Si (silicon), Hf_i center, charge 0, spin 1, about C3v symmetry, nucleus: Si with 4 Si at 2.32 to 2.49 Å and 1 Hf at 2.47 Å, 2.47 Å from the atom with the most spin by DD-PBE0 on HSE06 geometries (remark: the ground state is unsure; sensitive to the k-mesh; the isotropic part lacks core polarization) => isotropic hyperfine interaction with the ²⁹Si nucleus 5.22 MHz, ²⁹Si anisotropic hyperfine parameter b (with A∥ = a + 2b) -0.20 MHz